DFT results

With r2SCAN, we obtain for Ba3SSe2 [P-3m1, #164] a mean electron mass of 0.43 m_e.
Calculations on ordered Cs0.5Rb0.5K2TeH [I4/mmm, #139] with LDA yield a mean electron mass of 0.43 m_e.